the TiSnTe$_{4}$(110) surface (Imma, no. 74) (11.4 Å film) was studied in PBE+rVV10L, where its work function equals 4.8 eV.
A (110) film of Ac (about 10 Å thick, with La for the outermost Ac) was studied in PBEsol, where its work function equals 3.0 eV.
Within EAM (force field), the TaWMo(010) surface (Fmm2, no. 42) (6.9 Å film) is found to have a surface formation energy of 2.3 J/m2.
Within HSEsol, the (001) surface of MgO (Fm-3m) (17.0 Å film) is found to have a CBM depth below vacuum of 1.4 eV. In experiments on MgO (Fm-3m), the electron affinity is 1.2 eV.